Simulation summary

a-Si₃N₄ slab terminated by NH₂ (4.3 nm⁻²) and NH (4.3 nm⁻²), reaction N-H* + Si2H6 → N-SiH3* + SiH4, 1.16 nm² cell
functional: r2SCAN+rVV10
remark: its edge-sharing tetrahedra may be unusually reactive; one patch of a glass that a learned potential made; the slab has a lower form
r(Si–N) for the bond formed, product structure: 1.72 Å